At the r2SCAN+rVV10 level, an antiparallel bilayer of HfS2 on H-MoTe2 with its upper layer shifted 7/12 of the cell's long diagonal from AbA AcB stacking (sites lettered from the bottom, anions in capitals, strained to a common lattice, AbA BaC is at 1/3) (remark: not checked against measurements; rough, as the gap is nearly or fully closed) shows a relative stacking energy (AbA BaC set to zero) of 1.10 meV per unit cell, a van der Waals gap (distance between facing atomic planes) of 3.344 Å and a ΔV (top vacuum − bottom vacuum) of -161.9 mV.

At the r2SCAN+rVV10 level, an antiparallel bilayer of PtS2 on H-MoTe2 in AbA CbA stacking (stacking listed bottom to top, anions in uppercase, layers strained to a common in-plane lattice constant) (remark: not checked against measurements) shows a relative stacking energy (AbA BaC set to zero) of 13.22 meV per unit cell, a van der Waals gap (distance between facing atomic planes) of 3.240 Å, a ΔV (top vacuum − bottom vacuum) of -310.7 mV, an interlayer shear mode of rigid layers of 15.1 1/cm, an out-of-plane rigid-layer mode frequency of 23.6 1/cm and a transferred electron density Δn (bottom layer → top layer) of 9.65 ×10¹² cm⁻².

According to r2SCAN+rVV10, an antiparallel bilayer of CdI2-type ZnCl2 on H-MoTe2 with its upper layer shifted 5/12 of the cell's long diagonal from AbA AcB stacking (sites lettered from the bottom, anions in capitals, strained to a common lattice, AbA BaC is at 1/3) (remark: not checked against measurements) has a relative stacking energy (AbA BaC set to zero) of 7.03 meV per unit cell, a van der Waals gap (distance between facing atomic planes) of 3.491 Å and a ΔV (top vacuum − bottom vacuum) of 122.6 mV.